Calculated properties

RPBE gives the (100) surface plane of Pb2SnSe3 [Immm, no. 71] (t_film = 4.3 Å) an ionization potential of 4.41 eV.

DFT-PBEsol gives the (010) surface plane of orthorhombic palladium monosilicide (t_film = 13.8 Å) a work function φ of 4.73 eV.

rev-vdW-DF2 predicts that a neutral C vacancy in rhombohedral graphite (C) [R-3m] (32-atom cell) has a mean outward NN displacement Δr around the defect of 0.029 angstrom and a maximum change in position of a host atom of 0.029 angstrom.

PBE+D3 gives CaBe2AsP [C2/m, no. 12] a formation enthalpy of -0.70 eV per atom.

DFT-PBEsol predicts that the (110) surface of Ni3Al4 [C2/m] (10.8 Å film) has a D(E) averaged from about 0.2 eV below to about 0.2 eV above EF of 0.535 states/eV per atom.

DFT-PBEsol gives the (11-20) surface plane of TaCu [R-3m, no. 166] (t_film = 6.9 Å) a surface formation energy of 2.21 J m-2.

DFT-r2SCAN gives the (110) surface plane of TiTaO4 [I41md, no. 109] (t_film = 4.8 Å) a largest local magnetic moment (spin contribution) of 0.591 μ_B.

DFT (LDA) predicts that Mo substituting for Ti in ZrTi4N5 [I4/m] (1 in 16) has a D(E) averaged from about 0.4 eV below to about 0.4 eV above EF of 0.411 states/eV per atom.